Crystal & Symmetry & Functional & Result \\
\hline
Ga1 N2 Sc1 & R$\bar{3}$m & PET-OMat-S (machine-learned potential) & volume 10.7 Å³/atom \\
Li1 O1 & Pnma & WC & energy relative to the C2/m structure -22.78 meV/atom \\